Calculated properties

According to PBEsol on HSE06 geometries, a vacancy–nitrogen defect pair (VP–NP) in ZB InP (defect charge 0, electron spin 1/2, point symmetry ~C1) (remark: this charge is never the stable one) has a net spin on all the In atoms of 0.55 electrons, a net spin on all the N atoms of 0.09 electrons and a net spin on all the P atoms of 0.36 electrons.
At the PBEsol on HSE06 geometries level, rhodium at the indium position (RhIn) in c-In₂O₃ (charge +1, spin 1/2, on the In site with 6 O at a mean 2.18 Å, about Ci symmetry) shows a net spin on all the In atoms of 0.02 electrons, a net spin on all the O atoms of 0.38 electrons and a net spin on all the Rh atoms of 0.59 electrons.